First-principles data

1. NbRuIrCo (Pmmm, #47), -0.8% biaxial strain in the (001) plane: DFT-PBEsol atomic volume 13.4 Å³ per atom
2. BeHgGeS4 (I-4): HISS lowest optical phonon frequency at Γ (imaginary shown as negative) 63.51 cm⁻¹
3. MgY2ScO (P4/mmm, #123): SevenNet-0 (machine-learned potential) Hill shear modulus 38.50 GPa, VRH-averaged elastic modulus E 99.48 GPa, stiffness matrix element C11 138.4 GPa, stiffness matrix element C12 35.08 GPa, stiffness matrix element C13 57.33 GPa, stiffness matrix element C33 144.1 GPa
4. α-PbO2-type GeO2, +1.5% shear strain between [010] and [100]: r²SCAN+D3(BJ)-ATM (remark: without LO-TO splitting) highest phonon wavenumber at q = 0 (without LO–TO splitting) 828 cm⁻¹ [experiment: unstrained GeO2 (rutile, P42/mnm): highest zone-centre phonon = 870 cm⁻¹ (single crystal, B2g, Raman)]